formula & space group & case & functional & result \\
\hline
AlIn$_{3}$O$_{6}$ & R3, No. 146 & neutral aluminum antisite on the indium site (site 1 of 3), 40-atom cell, chemical potentials of the pure elements & PET-OMat-S+D3(BJ) (machine-learned potential) & E$_{form}$ -2.97 eV \\
SnGeN2 & Ima2 & (010) surface, 11.7 Å film & MACE-MPA-0 (machine-learned potential) & E$_{surf}$ 0.72 J/m2 \\
CSi$_{3}$ & Cm, No. 8 & - & r²SCAN & density of electronic states g(E) within roughly 0.4 eV on either side of the Fermi level 0.133 states/eV per atom \\
Zn$_{2}$BaAs$_{2}$ & Pnma, No. 62 & - & LDA & formation enthalpy -0.69 eV atom⁻¹ \\